Simulation summary

compound & case & theory & remark & result \\
\hline
amorphous InGaZnO₄ with 6.9 OH/nm² & band of the symmetric Si-Cl stretch of Cl bonded to Si (the 2nd highest in wavenumber of 3 such; one mode per cell) at the reacting site after the step O-H* + Si2Cl6 → O-Si(SiCl3)Cl2* + HCl (SiCl3 = trichlorosilyl), lateral cell size 1.2 nm² & rev-vdW-DF2 & one small patch, and a learned potential made the glass; the product may have lower forms & average interatomic distance in the bonds that stretch 2.069 angstrom \\
clean Ir(111) & band of the Ir-O stretch of O bonded to Ir and Mo (one mode per cell) at the reacting site after the step MoOCl4 → MoOCl3* + Cl*, lateral cell size 1.0 nm² & rev-vdW-DF2 & the product may have lower forms & average interatomic distance in the bonds that stretch 2.080 angstrom \\
Q³ α-cristobalite SiO₂(101) surface (4.9 SiOH nm⁻²) & band of the O-H stretch of OH bonded to Si (one mode per cell) at the reacting site after the step O-HfCl3* + H2 → O-HfHCl2* + HCl (earlier: HfCl4 binds at O-H and loses Cl as HCl), lateral cell size 1.6 nm² & r2SCAN+rVV10 & the product may have lower forms & average interatomic distance in the bonds that stretch 0.963 angstrom; interatomic force constant along the bond axis, from the Cartesian Hessian 49.3 eV/Å² \\
clean Rh(111) & band of the antisymmetric Ti-Cl stretch of Cl bonded to Rh and Ti (one mode per cell) at the reacting site after the step TiCl3* → TiCl2* + Cl* (earlier: TiCl4 dissociates at its bond to Cl), lateral cell size 1.0 nm² & PBEsol & the product may have lower forms & average interatomic distance in the bonds that stretch 2.311 angstrom \\
clean Mo(110) & band of the Al-O stretch of O bonded to Al, C and two Mo (mixed with the rock of CH3 bonded to C; skeletal bend at Mo bonded to Al, 10 Mo and O; the lower in wavenumber of 2 such; one mode per cell) at the reacting site after the step AlMe2(OiPr) → AlMe(OiPr)* + Me*, lateral cell size 1.1 nm² & rev-vdW-DF2 & the product may have lower forms & average interatomic distance in the bonds that stretch 1.896 angstrom \\
Si(100)-(2×1):H with one H bonded to each Si of every dimer & band of the antisymmetric N-C stretch of CH2 bonded to C and N (mixed with the rock of CH3 bonded to C; rock of CH2 bonded to C and N; 6 modes per cell) at the reacting site after the step Si-H* + Hf(NEt2)4 → Si-Hf(NEt2)3* + HNEt2, lateral cell size 1.2 nm² & PBEsol & the product may have lower forms & average interatomic distance in the bonds that stretch 1.449 angstrom \\
AlN(101̄0) slab with a single H adsorbed on every top-layer N and a single OH on every top-layer Al & band of the N-H stretch of hydrogen-bonded NH bonded to three Al (one mode per cell) at the reacting site after the step O-H* + HfCl4 → O-HfCl3* + HCl, lateral cell size 0.9 nm² & HSE06-D3(BJ) & the product may have lower forms & average interatomic distance in the bonds that stretch 1.028 angstrom \\
hydroxylated monoclinic HfO2(-111), with 2.3 terminal OH and 2.3 bridging OH per nm² & band of the Hf-O stretch of OH bonded to two Hf (mixed with the antisymmetric Hf-O stretch of O bonded to three Hf and Mo; one mode per cell) at the reacting site after the step O-H* + MoF6 → O-MoF5* + HF, 1.3 nm² cell & PBEsol & other bonds also changed, which the equation doesn't show; the product may have lower forms & average interatomic distance in the bonds that stretch 2.045 angstrom \\
β-Si₃N₄(0001) covered with NH₂ (6.0 nm⁻²) and NH (6.0 nm⁻²) & band of the antisymmetric N-H stretch of weakly hydrogen-bonded NH2 bonded to Si (6 modes per cell) at the reacting site before the step N-H* + HfBr4 → N-HfBr3* + HBr, lateral cell size 1.5 nm² & rev-vdW-DF2 & - & average interatomic distance in the bonds that stretch 1.021 angstrom \\
bare wurtzite ZnO(10-10) & band of the Hf-Cl stretch of Cl bonded to Hf (mixed with the antisymmetric Zn-O stretch of O bonded to Hf and three Zn; one mode per cell) at the reacting site after the step HfCl4 → HfCl3* + Cl*, 1.3 nm² cell & PBEsol & the product may have lower forms & average interatomic distance in the bonds that stretch 2.315 angstrom \\
bare hexagonal La2O3(0001) & band of the antisymmetric C-H stretch of CH3 bonded to Si (the higher in wavenumber of 2 such; one mode per cell) at the reacting site after the step SiMe3(NMe2) → SiMe3* + NMe2*, 1.2 nm² cell & PBEsol & the product may have lower forms & average interatomic distance in the bonds that stretch 1.103 angstrom \\
clean Ru(0001) & band of the C-H stretch of CH3 bonded to N (the 4th highest in wavenumber of 4 such; one mode per cell) at the reacting site after the step Ti(NMe2)4 → Ti(NMe2)3* + NMe2*, lateral cell size 1.0 nm² & r2SCAN+rVV10 & the product may have lower forms & average interatomic distance in the bonds that stretch 1.112 angstrom; interatomic force constant along the bond axis, from the Cartesian Hessian 24.4 eV/Å² \\